compound	space group	system	functional	remark	result
Pd₂Al₃	P3̄m1, trigonal	free-standing [21̄1̄0] NW (diameter 1.2 nm), Al₁₈Pd₁₂ per period, 30 atoms in total	PBEsol + non-self-consistent spin-orbit coupling on rescaled r²SCAN geometries	-	density of states at the Fermi level 0.354 states/(eV atom)
niobium phosphide	I4₁md, tetragonal	free-standing (112) nanofilm (thickness 1.09 nm), non-symmetric slab, 10 layers of atoms, niobium-terminated upper face decorated with ordered hydrogen adatoms at an areal density of 3.4 nm⁻²	RPBE on rescaled r²SCAN geometries	functionals differ widely on its moments	density of states at the Fermi level (per atom of the conductor) 0.492 states/(eV atom)
triniobium aluminide	Pm3̄n, cubic	free-standing [111] NW (diameter 0.77 nm), Al₆Nb₁₈ per period, 24 atoms in total	r²SCAN	magnetic here, unlike the bulk, perhaps spuriously; functionals differ widely on its moments	density of states at the Fermi level 0.638 states/(eV atom)
platinum dialuminide	Fm3̄m, cubic	free-standing (110) nanofilm (thickness 2.92 nm), number of atomic layers N = 14	r²SCAN	-	density of states at the Fermi level 0.378 states/(eV atom)